Simulation summary

Q: What does r²SCAN give for monoclinic FeHf2Sb in P2_1/m, No. 11?
A: The field gradient Vzz (Fe) is -4.74 ×10²¹ V/m², the field gradient's asymmetry (Fe) is 0.81, the field gradient Vzz (Sb) is 3.35 ×10²¹ V/m², the field gradient's asymmetry (Sb) is 0.88, the quadrupole coupling size (Sb) is 43.9 MHz and the highest NQR line (Sb) is 11.8 MHz.

Task: estimate the r²SCAN result for rhombohedral Au4LaMgY2 in R-3m, No. 166.
Answer: field gradient Vzz (Mg) -0.69 ×10²¹ V/m², field gradient's asymmetry (Mg) 0.00, quadrupole coupling size (Mg) 3.32 MHz and highest NQR line (Mg) 0.996 MHz

Task: estimate the r²SCAN result for La3Zn4Al2 in C2/m.
Answer: field gradient Vzz (Al) 1.88 ×10²¹ V/m², field gradient's asymmetry (Al) 0.52, quadrupole coupling size (Al) 6.66 MHz and highest NQR line (Al) 1.91 MHz

Q: What does r²SCAN give for hexagonal CuGe2Mg3Sc3 in P-62m, No. 189?
A: The field gradient Vzz (Sc) is -1.08 ×10²¹ V/m², the field gradient's asymmetry (Sc) is 0.59, the quadrupole coupling size (Sc) is 5.75 MHz, the highest NQR line (Sc) is 1.19 MHz, the field gradient Vzz (Mg) is 0.71 ×10²¹ V/m² and the field gradient's asymmetry (Mg) is 0.37.